gas-phase ion-pair formation e⁻ + WCl5(OSiMe3) → WCl4(OSiMe3)⁺ + Cl⁻ + e⁻; PBE0-D3(BJ)//ωB97X-D3(BJ) (remark: not checked against measurements); thermochemical threshold energy at 0 K: 6.48 eV
the gas-phase dissociative ionization e⁻ + IrCp(vtms) → IrCp⁺ + SiMe3(vinyl) + 2 e⁻, vtms: vinyltrimethylsilane; PBE0-D3(BJ)//ωB97X-D3(BJ) (remark: not checked against measurements); thermochemical threshold energy at 0 K: 9.99 eV
gas-phase dissociative ionization e⁻ + SeMe(OSiMe3) → Se(OSiMe3)⁺ + CH3 + 2 e⁻; CCSD(T)//ωB97X-D3(BJ) (remark: not checked against measurements); thermochemical threshold energy at 0 K: 10.67 eV
the gas-phase dissociative ionization e⁻ + ScCl2(NMe2) → ScCl(NMe2) + Cl⁺ + 2 e⁻; PBE0-D3(BJ)//ωB97X-D3(BJ) (remark: not checked against measurements); thermochemical threshold energy at 0 K: 18.29 eV